Computed values

compound; space group; functional; magnetic moment [Bohr magnetons per atom]
titanium platinum antimonide TiPt5Sb; P4/mmm, No. 123; DFT (r2SCAN); 0.00
double perovskite Sr2CoTeO6; -; r2SCAN+U; 0.00
barium manganese oxide Ba4Mn3O10; Cmce, No. 64; hybrid DFT (HSE06); 0.00
GdTl3; Pm-3m; DFT (r2SCAN); 0.00
barium chromium fluoride BaCrF5; P212121, No. 19; r2SCAN+U; 0.00
Ba8Nb7O24; P-3m1; DFT (r2SCAN); 0.00
Ca2Ni2Cu intermetallic; Immm, No. 71; DFT (r2SCAN); 0.00
Co1 P3 Si3; P21, No. 4; r2SCAN+rVV10; 0.00